DFT results

| formula | symmetry | case | functional | remark | result |
|---|---|---|---|---|---|
| zinc-blende silicon carbide | - | point defect Na_Si, defect conc. 1E20/cm³, zero charge, 3 unpaired e⁻ | r2SCAN + T-matrix and Boltzmann transport | this method missed its lab check; leaves out scattering by the defect's spin or reorientation; may not be converged in the phonon mesh; the change in the bonds probably reaches beyond the atoms calculated | lattice thermal conductivity at 200 K 320 W/(m K); lattice thermal conductivity at 400 K 175 W/(m K); lattice thermal conductivity at 600 K 125 W/(m K) |
| reaction Co(CO)2(NO)(g) → Co(CO)2(g) + NO(g) | - | - | PBE0-D3(BJ)//ωB97X-D3(BJ) | not checked against measurements; the double hybrid and the other functionals disagree | bond dissociation energy at 0 K 1.80 eV |
| gaseous YOF⁻ | - | doublet, anion of: fluorooxoyttrium | ωB97X-D3(BJ) | - | Y-O distance 1.856 Å; Y-F distance 2.098 Å; F-Y-O angle 115 degrees |
| surface reaction Ir(C2H5)F5* + H* ⟶ IrF5* + C2H6* on the Al/Ir-terminated IrAl(110) slab | - | - | r2SCAN+rVV10//rev-vdW-DF2 | the same calculation in rev-vdW-DF2 missed its lab check; only an estimate, as no saddle converged | activation barrier from the separately adsorbed reactants 1.40 eV |
| hydroxylated α-cristobalite SiO2(101) with 4.9 single silanols per nm² | - | reaction O-H* + SiMe3(OMe) + NH3 → O-SiMe3* + MeOH + NH3 (first ligand exchange), 1.63 nm² surface cell | HSE06-D3(BJ)//r2SCAN+rVV10 | r2SCAN+rVV10 missed its lab check on barriers; a higher saddle may lie on the way; a lower path may exist; the saddle covers only a later part of the step | activation barrier (from the adsorbed state) 1.34 eV; transition-state energy (relative to the separated reactants) -0.23 eV; reverse barrier (from the adsorbed products) 1.25 eV |
| rutile TiO2 with 1 Mg for Ti and 1 O vacancy in 8 formula units | - | lowest arrangement found, (110) film clamped to the lattice of MoO2, space group P1, the ideal rutile cell's axes a ≤ b | DFT (LDA) | not checked against measurements; for one orientation of the dopants | lattice constant a 4.733 Å; lattice constant b 4.747 Å; lattice constant c 2.758 Å; volume per formula unit 30.99 Å³; largest deviation of a cell angle from 90° 0.3 degrees |
| gas-phase formation of Rh(NH2NH)(PF3)2 and HCl from RhCl(PF3)2 and N2H4 by protonolysis | - | - | r2SCAN-D4//ωB97X-D3(BJ) | the same calculation in ωB97M-V missed its lab check on transition metals' reaction enthalpies | reaction enthalpy at 298 K -16.5 kJ/mol |
| V_O with added N near the a-Al2O3/a-InGaZnO4 interface | - | 2.0 Å from interface 2 on the amorphous Al2O3 side | DFT-HSE06 | one site in one model; its depth differs with its charge; this method missed its lab check | isotropic N-14 hyperfine coupling of the atom with the most spin (charge state +2) 41.0 MHz |
| amorphous Ta2O5 surface with an OH density of 4.7 nm⁻² | - | reaction O-H* + MoO2Cl2 → O-MoO2Cl* + HCl at a full inhibitor layer of bis(dimethylamino)dimethylsilane (bound by SiMe2(NMe2)2 + H* → SiC4H12N* + C2H7N; 3.1 per nm²), at a gas pressure of 10 Pa, in a 1.27 nm² simulation cell | transition-state theory on optB88-vdW//r2SCAN+rVV10 | not checked against measurements; an unconfirmed saddle; one patch of a glass that a learned potential made; the separated products may be too high; the slab has a lower form; with estimated vibrations | log10 of the net rate per site in s⁻¹, ignoring competing reactions (250 °C) -6.0; log10 of the net rate per site in s⁻¹, ignoring competing reactions (400 °C) -4.9; log10 of the net rate per site in s⁻¹, ignoring competing reactions (550 °C) -4.1 |
| amorphous indium gallium zinc oxide with an atomic ratio of In:Ga:Zn = 1:4:1 | - | O atom (bonded to 2 In, 1 Ga and 1 Zn at 1.82 to 2.34 Å), quenched sample no. 1, free of defects | LAK on r2SCAN geometries | such values missed their lab check; a learned potential made the glass | quadrupole coupling C_Q of ¹⁷O -3.67 MHz |
| cubic Y2O3 | Ia-3 | vacancy of O next to a vacancy of O, charge -1, spin 1/2, about C2 symmetry, nucleus: Y with 5 O at 2.28 to 2.31 Å, 3.96 Å from the atom with the most spin, mean of 2 alike | DFT-HSE06 | hardly checked against measurements for such a metal; the orbital term is left out, and may be large; the isotropic part lacks core polarization | isotropic ⁸⁹Y hyperfine coupling a -39.1 MHz; axial ⁸⁹Y hyperfine coupling b (A∥ = a + 2b) -2.08 MHz |
| gaseous RuCl3(OH) | - | name: trichloro(hydroxo)ruthenium | PBE0-D3(BJ)//ωB97X-D3(BJ) | - | electronic energy of the triplet relative to the singlet 0.24 eV; electronic energy of the quintet relative to the singlet 0.18 eV |